{"compound": "Ge3N4", "space_group": "I-43d, no. 220", "method": "GGA-PBE", "formation energy [eV atom⁻¹]": 0.07, "lab value": "Ge3N4 (phase not stated): formation enthalpy = -65.3 kJ/mol (298 K)"}
{"compound": "Al2LuYO6", "space_group": "R3, no. 146", "method": "GGA-PBEsol", "formation energy [eV atom⁻¹]": -3.23}
{"compound": "ZnPt", "space_group": "P6_3/mmc, no. 194", "method": "revTPSS", "formation energy [eV atom⁻¹]": -0.15}
{"compound": "WMo3Te8", "space_group": "Imm2, no. 44", "method": "SCAN", "remark": "doubtful: it includes the strain energy of another functional's geometry", "formation energy [eV atom⁻¹]": -0.21}